DFT results

Task: estimate the r2SCAN result for Si: silicon with 3 O and 1 Si added, structure 39cb1b.
Answer: energy change from the start -1.93 eV